{"compound": "an interstitial H2 molecule in amorphous In2O3", "system": "mean over sites beside voids", "method": "HSE06 + transition-state theory with r²SCAN prefactors", "remark": "a learned potential made the glass; not checked against measurements", "log₁₀(k/s⁻¹) of the lowest-barrier H₂ migration hop at 100 °C, q = 0": 2.9, "log₁₀(k/s⁻¹) of the lowest-barrier H₂ migration hop at 250 °C, q = 0": 5.6, "log₁₀(k/s⁻¹) of the lowest-barrier H₂ migration hop at 400 °C, q = 0": 7.1}